First-principles data

Nb on Hf's site next to Zr on Hf's site in monoclinic HfO2 (P21/c) (charge -1, spin 1, about C1 symmetry, nucleus: O with 3 Hf at 2.12 to 2.23 Å and 1 Nb at 2.22 Å, 2.22 Å from the atom with the most spin) was studied in DFT-HSE06, where its principal ¹⁷O hyperfine value (smallest in size) equals 1.21 MHz, its principal ¹⁷O hyperfine value (middle in size) equals -3.81 MHz, its principal ¹⁷O hyperfine value (largest in size) equals 4.09 MHz and its core-polarization part of the isotropic ¹⁷O hyperfine coupling equals 1.04 MHz.